Simulation summary

the reaction CCHCHC(CH)CHC* + O* → CCHCHC(C)CHC* + OH* on Rh(111); optB88-vdW//rev-vdW-DF2 (remark: the same calculation in rev-vdW-DF2 missed its lab check); E_act vs. separately adsorbed reactants: 1.43 eV
baddeleyite-type HfO2, Hf self-interstitial, charge state -1, total spin 1/2, approximate point group C1; DD-PBE0 on HSE06 geometries; combined contribution of all hafnium atoms to the net spin magnetisation: 0.70 electrons; combined contribution of all oxygen atoms to the net spin magnetisation: 0.30 electrons